{"compound": "MgLa3O", "space_group": "Pm-3m", "system": "neutral Mg-on-La antisite, 40-atom cell", "method": "vdW-DF2", "density of states within about 0.4 eV of the Fermi level [states/eV per atom]": 0.930}